Computed values

compound  space group  method  result
La2InSn8  P4/mmm  r2SCAN  absorptive part of the interband relative permittivity at 3 eV 12; absorptive part of the interband relative permittivity at 5 eV 5.6
Sr2Ir3Ge5  Ibam  r2SCAN  d_NN(Ir–Ge) 2.45 angstrom; d_NN(Sr–Ge) 3.07 angstrom
FrTlCl3  Fm-3m  r2SCAN+rVV10  mean atomic volume 34 Å3/atom
Ra2AcIrO6  R-3  r2SCAN  μ_Ir 0.88 μ_B; μ_O 0.11 μ_B
AuRuF6  R-3  r2SCAN  μ_Au 0.23 μ_B; μ_Ru 1.50 μ_B; μ_F 0.11 μ_B
Mg5GaSn  P4/mmm  r2SCAN  g(E_F) 0.26 per eV per atom
Zr2RuPdSb2  I-42d  r2SCAN  m_e* 0.87 m0
SrTaON2  C2/m  HSE06  computed E_g (direct) 3.13 eV; computed band gap with SOC 2.97 eV; computed min. direct gap (incl. SOC) 3.13 eV
ScCrPd6  P4/mmm  r2SCAN  Bader partial charge averaged over Sc sites 1.67 e; Bader partial charge averaged over Cr sites 1.00 e; Bader partial charge averaged over Pd sites -0.45 e
Ca2BiHfO6  R3  r2SCAN  Bader partial charge averaged over Ca sites 1.60 e; Bader partial charge averaged over Bi sites 2.17 e; Bader partial charge averaged over Hf sites 2.67 e; Bader partial charge averaged over O sites -1.34 e
Li4PdHgSn2  P-4m2  r2SCAN  ΔE_f -0.5 eV per atom
Y2PaMoO8  Cmmm  r2SCAN shifted to the HSE06 gap  refractive index along the a axis at 589 nm 2.25; n (E ∥ b, λ = 589 nm) 2.04; n_c(589 nm) 2.23